Computed values

With PBEsol+DMFT at 600 K with a fixed double counting, we obtain for VMnC (space group P4/nmm) (double counting: fixed, bands: pbesol, kelvin: 600) a minimum of the magnetic-ion character at the VBM and at the CBM (DMFT, 0 if gapless or if the gap is set by a wide band) of 0.00 %.

Calculations on chromium niobium oxide (CrNb5O6) (space group No. 139) with r2SCAN yield a maximum local magnetic moment of 2.04 μ_B, a magnetization of 0.00 T, a magnitude of the spin polarization at the Fermi level of 0.00 % and a magnetic energy difference ΔE = E_other − EFM (lowest-energy other order) of -7.5 meV per magnetic atom.

Calculations on sodium manganese chromium selenide (Na2MnCr2Se6) (space group No. 12) with r2SCAN yield a shear modulus μ of 25 GPa and an elastic modulus of 63 GPa.

Calculations on NiAl3O4(OH)4 (space group P21) with r2SCAN+U yield a shear modulus μ of 101 GPa and an elastic modulus of 247 GPa.

With HSE06, we obtain for K2MnCl6 (space group Fm-3m) a calculated band gap of 2.2 eV.

Calculations on MnFe4SiB2 (space group No. 140) with r2SCAN yield a mean atomic volume of 10 A^3/atom.

Calculations on scandium zirconium beryllium silicide (ScZr2Be3Si3) (space group No. 189) with r2SCAN yield a total magnetic moment per atom of 0.0 μB/atom.

Calculations on manganese iron sulfide (Mn2FeS3) (space group No. 129) (double counting: fixed, bands: pbesol, kelvin: 600) with PBEsol+DMFT at 600 K with a fixed double counting, paramagnetic yield an energy gap from paramagnetic DMFT of 0.0 eV, a maximum persistent local magnetic moment along one axis in the paramagnetic state (DMFT) of 4.10 μ_B and a maximum root-mean-square z component of the instantaneous local moment in DMFT of 4.19 μ_B.

Calculations on barium nickel nitride (BaNiN) (space group No. 131) (double counting: following, bands: pbesol, kelvin: 600) with PBEsol+DMFT at 600 K, paramagnetic yield an energy gap from paramagnetic DMFT of 0.0 eV, a mass enhancement m*/m from DFT+DMFT of 1.44, a Sommerfeld coefficient γ per formula unit from DMFT of 4.6 mJ/(mol K²), a maximum persistent local magnetic moment along one axis in the paramagnetic state (DMFT) of 0.15 μ_B and a maximum root-mean-square z component of the instantaneous local moment in DMFT of 1.01 μ_B.

With r2SCAN, we obtain for R8 Ge(40-41) surface (space group No. 148) a work function of 4.8 eV. Experimentally, Ge (Fd-3m) has a work function of 4.5 eV (contact potential).

With r2SCAN+rVV10, we obtain for niobium aluminum carbide (NbAl2C3) (space group No. 166) a ΔHf of -0.3 eV per atom.

Calculations on ordered AlAs0.8P0.2 (space group No. 5) with r2SCAN+rVV10 yield a theoretical density of 3.48 g cm⁻³, a decomposition energy (negative if stable) of 2 meV atom⁻¹ and an energy of cohesion of 4.08 eV per atom.

Calculations on rhombohedral Sb with r2SCAN+D4 yield a shear modulus μ of 26 GPa and an elastic modulus of 64 GPa. Experimentally, it has a shear modulus of 20.6 GPa and a Young's modulus of 80 GPa (293 K).

Calculations on HfZr3C2 (space group Amm2) with r2SCAN yield a total magnetic moment per atom of 0.0 μB/atom.

Calculations on Cu3ScO6 (space group P21/c) with r2SCAN yield a theoretical density of 5.57 g cm⁻³ and an energy of cohesion of 4.70 eV per atom.

Calculations on platinum copper antimonide (Pt4CuSb3) (space group No. 63) with r2SCAN+rVV10 yield a ΔHf of -0.4 eV per atom.